Calculated properties

formula & system & functional & remark & result \\
\hline
bare anatase TiO2(101) & S atom (bonded to H and C, and to Ti of the surface; donating an H bond to O) of intact adsorbed BuSH, coverage 0.86 per nm² & PBEsol ΔSCF on r2SCAN+rVV10 geometries & its lab check passed, but had no case like this & core-level S 2p3/2 binding energy (from the vacuum level of the adsorbate-free surface, calibrated to one measured line) 168.83 eV \\
trimethylsilylated α-cristobalite SiO₂(101) (2.4 OSiMe3/nm², 2.4 OH/nm²) & S atom (in COS; bonded to C) of reacted COS (turned into C2H3OS (with CH3 from the slab, on Si)), coverage 0.61 per nm² & PBEsol ΔSCF on r2SCAN+rVV10 geometries & its lab check passed, but had no case like this; one of several forms of this termination; other products may be lower & core-level S 2p3/2 binding energy (from the vacuum level of the adsorbate-free surface, calibrated to one measured line) 167.20 eV \\
Al₂O₃ on InGa₃Zn₂O₈ (both amorphous) & added S atom (bonded to 2 Al at 2.26 to 2.28 Å, 1 Ga at 2.47 Å and 1 In at 2.87 Å; 0.6 Å into the amorphous Al2O3 from the interface) at an O vacancy with added S (charge 0; 0.6 Å into the amorphous Al2O3 from the interface) in a stack & HSE06 ΔSCF & atoms' shifts narrowly missed their lab check; one small model of the interface; includes a wider rearrangement of the stack & core-level S 2p3/2 binding energy (on a scale that puts the mean O 1s line of the amorphous Al2O3 at 531 eV, calibrated to one measured line of each element) 161.66 eV \\
(OH + H)/Si(100)-(2×1) (one pair per dimer, all OH on one side of the row) & S atom (in F2S, which has no bond to the surface; bonded to 2 F; accepting an H bond from O) of reacted SF4 (split into F2S (with no bond to the surface) and 2 × F (on Si)), coverage 0.85 per nm² & r2SCAN ΔSCF on r2SCAN+rVV10 geometries & its lab check passed, but had no case like this; the surface is metastable, as it has a lower form; other products may be lower; less sure, as electrons probably drifted into a level that the hole pulls down; a charge-transfer final state, so the main line may lie higher & core-level S 2p3/2 binding energy (from the vacuum level of the adsorbate-free surface, calibrated to one measured line) 170.40 eV \\
pristine am-Al₂O₃ surface & S atom (bonded to H and C, and to Al of the surface) of intact adsorbed EtSH, coverage 0.90 per nm² & PBEsol ΔSCF on r2SCAN+rVV10 geometries & its lab check passed, but had no case like this; one small patch, and a learned potential made the glass; at best metastable, as a reacted form is lower & core-level S 2p3/2 binding energy (from the vacuum level of the adsorbate-free surface, calibrated to one measured line) 170.30 eV \\